Computed values

Compound & Space group & Case & Theory & Remark & Result \\
\hline
ferroelectric Pca2_1 ZrO₂(001) film sandwiched between W(110) electrodes under short-circuit conditions & - & 8 cation planes thick, bcc W strained to fit the film, abrupt single-domain model, polarization counted from cubic fluorite, with 1 O added for each outermost cation at its top interface, polarized toward the top interface & r²SCAN+rVV10 & not checked against measurements; includes any change in the interface's reconstruction & energy relative to the stoichiometric interface (O₂ reference at 0 K, uncorrected) -4.13 eV per O added \\
amorphous In-Zn-O with In:Zn = 1:2 & - & O atom (bonded to 2 In and 1 Zn; 2.92 Å from the defect) at an O vacancy holding one H (charge -1; as H on metal; the missing O was bonded to 3 In and 1 Zn; nearest metals In at 2.2 Å, In at 2.2 Å, Zn at 2.3 Å, In at 2.3 Å and In at 3.1 Å) & HSE06 on r²SCAN geometries & such values missed their lab check; a learned potential made the glass; it may ionize in a larger cell; metals trap two of the electrons, and in HSE06 such forms are almost never as stable as charge +1 & NQCC C_Q for ¹⁷O -3.76 MHz \\
α-cristobalite SiO₂(101) slab bearing 4.9 single silanols (≡Si-OH) per square nanometer of surface & - & band of the rock of CH3 bonded to Si (mixed with the antisymmetric Si-C stretch of CH3 bonded to Si; the 3rd highest in wavenumber of 3 such; one mode per cell) at the reacting site before the step O-SiMe3* + WF6 → O-WF5* + SiMe3F (earlier: SiMe3(NMe2) binds at O-H and loses NMe2 as HNMe2), 1.6 nm² supercell & r²SCAN+rVV10 & such values missed their lab check in r2SCAN+rVV10 & vibrational frequency in the harmonic approximation 694 cm⁻¹; harmonic frequency with H replaced by D 558 cm⁻¹ \\
amorphous In-Ga-Zn oxide (In:Ga:Zn = 1:4:1) & - & O atom (bonded to 1 In and 2 Ga; 3.64 Å from the defect) at interstitial H (charge +1; as a hydroxyl; nearest metals Ga at 2.2 Å, Zn at 2.4 Å, Ga at 2.7 Å, In at 2.8 Å and In at 2.9 Å) & LAK on r²SCAN geometries & such values missed their lab check; a learned potential made the glass & NQCC C_Q for ¹⁷O -4.64 MHz \\
As vacancy near the heterointerface of In₀.₅Al₀.₅As grown pseudomorphically on In₀.₅Ga₀.₅As(001) & - & 0.7 Å into the In0.5Ga0.5As from interface 1, at a site bonded to 1 Al + 1 Ga + 2 In & HSE06 & one site in one model & total spin moment in charge state +2 1 μB; shortest In-In distance across the vacancy in charge state +2 3.93 Å; largest atomic Hirshfeld spin population, on In, charge state +2 0.25 μB \\
CF on Si(111) terminated by one H atom per surface Si atom & - & coverage 0.87 per nm², reacted: CHF (with H from the surface, on Si) & r²SCAN+rVV10 & not checked against measurements & adsorption energy of the reacted state relative to the gas-phase molecule (negative if exothermic) -3.40 eV \\
Mn_6 cluster on 1L-MoSe₂ & - & most stable structure located, not reacted with the substrate & rev-vdW-DF2 & the same calculation in r2SCAN+rVV10 missed its lab check; rests on an intact structure that is metastable against reacting with the surface; the program warned about an electronic state; its magnetic state differs between methods & dissociation energy for loss of one atom as an isolated adatom 1.39 eV \\
Si(001)–Si₄O₅N₂ interface & - & O atom (bonded to 2 Si at 1.61 to 1.68 Å with an angle of 119°; 3.2 Å from the defect's centre; 0.6 Å into the Si from the interface) at a Si dangling bond (backed by three Si, a model of the Pb1 centre) with P in place of the Si (charge 0; 0.9 Å into the Si from the interface) in a stack & HSE06 ΔSCF & atoms' shifts narrowly missed their lab check; one small model of the interface; includes this model's interface dipole & O 1s core-electron binding energy shift (ΔCEBE), zeroed at the interior average of the amorphous Si₄O₅N₂ film without the defect -1.32 eV \\
beta-CSi & - & point defect Sn_C, charge state +2, 2 unpaired electrons, free-carrier scattering neglected, defect concentration 1 × 10²⁰ cm⁻³ & PBEsol (partly with r²SCAN force constants) + T-matrix and Boltzmann transport & the same calculation in r2SCAN missed its lab check on dopants that give free carriers; leaves out scattering by the defect's spin or reorientation; rough, as its electronic state depends on the k-points & average phonon-defect scattering rate at 2 THz due to the mass difference only 1.5 ns⁻¹; average phonon-defect scattering rate at 3 THz due to the mass difference only 13 ns⁻¹; average phonon-defect scattering rate at 4 THz due to the mass difference only 120 ns⁻¹; average phonon-defect scattering rate at 6 THz due to the mass difference only 220 ns⁻¹; average phonon-defect scattering rate at 8 THz due to the mass difference only 75 ns⁻¹; average phonon-defect scattering rate at 12 THz due to the mass difference only 86 ns⁻¹ \\
c-BN & - & diffusion of interstitial Mo, path: the lowest for long-range travel, charge +2 & r2SCAN & a rival form or path lies close; not checked against measurements & diffusion barrier at -1.5% volume change under isotropic (hydrostatic) strain 1.579 eV; diffusion barrier at +1.5% volume change under isotropic (hydrostatic) strain 1.832 eV; activation energy for migration in the most favorable orientation, (001) biaxial strain of -2% 1.328 eV; activation energy for migration in the most favorable orientation, (001) biaxial strain of +2% 1.983 eV; minimum hopping barrier among orientations at ε = -1% under uniaxial stress σ ∥ [110] 1.817 eV; minimum hopping barrier among orientations at ε = +1% under uniaxial stress σ ∥ [110] 2.070 eV \\
HfSiO4 & I41/amd & N on O's site next to N on O's site, in its lowest form at each charge & DD-r²SCAN & not checked against measurements & algebraically smallest eigenvalue of P_ij, the elastic dipole tensor, in the 0 charge state (positive if the crystal expands) -5.5 eV; intermediate eigenvalue of the elastic dipole tensor in charge state 0 (positive for lattice expansion) 5.0 eV; P_1 in the 0 charge state (elastic dipole principal values ordered P_1 ≥ P_2 ≥ P_3, positive for dilatation of the crystal) 10.3 eV \\
MnCl(CO)₃ → Mn(CO)₃ + Cl (gas phase) & - & - & CCSD(T)//ωB97X-D3(BJ) & not checked against measurements; some of this molecule's thresholds have a large triples correction; spin-contaminated & ΔE_diss(0 K) 4.56 eV \\
reaction Co(EtCp)2* + O* → Co(cyclo[C(CHCH3)CHCHCHCH])(EtCp)* + OH* on Co(0001) & - & - & rev-vdW-DF2 & this method puts whole depositions too far uphill; an adsorbate's ring lies on the surface, and has nearly left its metal & reaction energy at infinite separation of the adsorbed species -0.64 eV \\
the reaction N2H4* + I* → NH2NH* + HI* on Mo(110) precovered with 5.3 I per nm² & - & 1.12 nm² cell & harmonic transition-state theory on r²SCAN+rVV10//rev-vdW-DF2 & the same calculation in rev-vdW-DF2 missed its lab check on clean surfaces' barriers; the layer rearranges into a higher form than its reference, and a lower one may exist; the barrier may be too high, as the path starts above the reactants' lowest state & log10 of the forward rate constant in s⁻¹ at 200 °C, per site at unit coverages -5.0; log10 of the forward rate constant in s⁻¹ at 300 °C, per site at unit coverages -1.8; log10 of the forward rate constant in s⁻¹ at 400 °C, per site at unit coverages 0.5 \\
three-step thermal ALD of Mo₃Si with MoOCl₄, SiHCl₃ and H₂ pulses, in that order, on Si-terminated Mo₃Si(110) & - & doses: 10 Pa for 2 s then 100 Pa for 10 s then 100 Pa for 10 s, with 5 s purges & a mean-field microkinetic model on rev-vdW-DF2 (worse than guessing on published processes) & this model missed its lab check; some by-products' volatility is assumed; saturation is unsure, as dense layers rebuild the surface; no growth of Mo3Si; that may be false, as this functional puts deposition too far uphill; the amount may depend on the film's assumed reach & net Mo atom uptake per ALD cycle at 300 °C 0.14 atoms/nm²; net Si atom uptake per ALD cycle at 300 °C 0.28 atoms/nm² \\
amorphous Ga-Zn-O with Ga:Zn = 1:2 & - & O atom (of a hydroxyl; neighbours Ga at 1.88 Å (which has 4 O), Zn at 1.98 Å (4 O); H at 1.037 Å; 1.04 Å from the defect) at interstitial H (charge +1; as a hydroxyl; nearest metals Ga at 2.3 Å, Zn at 2.4 Å, Ga at 2.4 Å, Ga at 2.6 Å and Zn at 2.7 Å), 1 eV smearing, energy calibration from the experimental ZnO peak position & LAK with a full core hole on r²SCAN geometries & not checked against measurements; a learned potential made the glass & cross section at the 1st of 3 maxima in the O K-edge NEXAFS spectrum 0.99 Mb; σ_peak (O K-edge, 2nd of 3 peaks) 1.32 Mb; O K-edge absorption cross section at the 3rd of 3 peaks 0.39 Mb \\
monoclinic HfO₂ & P2₁/c, No. 14 & Y_Hf-Y_Hf pair, charge -1, spin 1/2, about C1 symmetry, nucleus: Hf with 7 O at 2.04 to 2.26 Å, 3.89 Å from the atom with the most spin & r²SCAN on HSE06 geometries & a lower, rearranged state exists; the isotropic part lacks core polarization & ¹⁷⁷Hf isotropic hyperfine parameter a_iso -4.09 MHz; ¹⁷⁷Hf dipolar HFC A_dip (A∥ = A_iso + 2A_dip) -0.08 MHz \\
amorphous Ga-Zn-O with Ga:Zn = 5:1 & - & O atom (bonded to 3 Ga; 4.00 Å from the defect) at an O vacancy with one H 3.9 Å away (charge +1; as H on metal; the missing O was bonded to 3 Ga; the metals nearest to the vacant site are Ga at 1.8 Å, Ga at 2.1 Å, Ga at 2.4 Å, Ga at 2.9 Å and Ga at 3.2 Å) & HSE06 on r²SCAN geometries & such values missed their lab check; a learned potential made the glass & NQCC C_Q for ¹⁷O -4.82 MHz \\
fully strained Si₀.₅Ge₀.₅ epilayer on (001)-oriented silicon & - & Ge atom (bonded to 2 Si at 2.40 to 2.41 Å and 2 Ge at 2.43 to 2.44 Å; 3.9 Å from the defect's centre; 4.9 Å into the Si0.5Ge0.5 from the interface) at a Si vacancy (charge -1; spin moment 1 μB; 2.1 Å into the Si0.5Ge0.5 from the interface) in a stack & r²SCAN ΔSCF on HSE06 geometries & atoms' shifts narrowly missed their lab check; one small model of the interface; the mean of any spin-split line & Ge 2p XPS chemical shift relative to the average binding energy inside defect-free Si₀.₅Ge₀.₅ -0.28 eV \\
the gas-phase dissociation Te(NHMe)(NEtMe)⁻ → Te(NHMe)⁻ + NEtMe & - & - & ωB97M-V//ωB97X-D3(BJ) & not checked against measurements & reaction energy for dissociation at 0 K 0.50 eV \\
gaseous ZnMeEt & - & name: ethyl(methyl)zinc & binary-encounter-Bethe (BEB) theory on G0W0 levels//ωB97X-D3(BJ) & not checked against measurements & Maxwellian electron-impact ionization rate coefficient at T_e = 2 eV 3.3e-16 m³/s; Maxwellian electron-impact ionization rate coefficient at T_e = 3 eV 2.6e-15 m³/s; Maxwellian electron-impact ionization rate coefficient at T_e = 5 eV 1.7e-14 m³/s; Maxwellian electron-impact ionization rate coefficient at T_e = 10 eV 8.6e-14 m³/s \\
gas-phase oxidative addition MoHCp(CO)2 + H2O → MoH2Cp(OH)(CO)2 & - & - & transition-state theory with Eckart tunneling on PW6B95-D3(BJ)//ωB97X-D3(BJ) & the same calculation in ωB97M-V missed its lab check on rates; may be far slower at low pressure & log10 k_HPL at 100 °C (k in cm³/molecule/s) -18.6; log10 k_HPL at 200 °C (k in cm³/molecule/s) -17.6; log10 k_HPL at 300 °C (k in cm³/molecule/s) -16.9; log10 k_HPL at 400 °C (k in cm³/molecule/s) -16.3 \\
SiH₃SiH* fragmentation step giving SiH₃* + SiH* on a Ti₅Si₃(0001) slab with an Si/Ti mixed termination & - & - & r²SCAN+rVV10//rev-vdW-DF2 & not checked against measurements; run without spin, with rev-vdW-DF2's change with spin added; the program warned about an electronic state & reaction energy at infinite separation of the adsorbed species -1.14 eV \\
AlN & - & Be_Al-Be_Al pair, ground-state structure at each charge state q & DD-r²SCAN & not checked against measurements & ΔV_rel (q = -1, E_F = E_V) -5.6 Å^3; relaxation volume (charge state -1, electron reservoir at the CBM) -12.6 Å^3; dΔE_f/dε for (001) in-plane biaxial strain (positive in tension), q = -1, ε_F = 0 at the VBM 60 meV/%; strain derivative of the defect formation energy for uniaxial stress along [100] (tensile strain positive), charge state -1, E_F at the VBM, minimum over defect orientations 21 meV/%; upper limit over orientations of the formation energy vs. tensile strain slope, uniaxial stress along [100], charge -1, Fermi energy at the valence band edge 22 meV/% \\